First-principles data

SnSr2O2SeS (Cm)
functional: r²SCAN+D3(BJ)-ATM
mean electronic relative permittivity: 4.962
long-wavelength refractive index (mean over directions): 2.228